DFT results

hybrid DFT (HSE06) run on BaSiTe₃ (space group #2), (010) surface plane, 7.7 Å film finished: valence band maximum below the vacuum level = 5.56 eV
rVV10 run on ordered ReSe₀.₅Te₁.₅ (space group #2), sheet, 2 layers finished: valence band maximum below the vacuum level = 4.84 eV
hybrid DFT (HSE06) run on GdScO3 (space group P21/m), (010) surface, 7.7 Å film finished: valence band maximum below the vacuum level = 5.64 eV
HISS run on SbAsO₃, neutral Vac_Sb center in a sheet, 30-atom cell (remark: doubtful) finished: valence band maximum below the vacuum level = 7.67 eV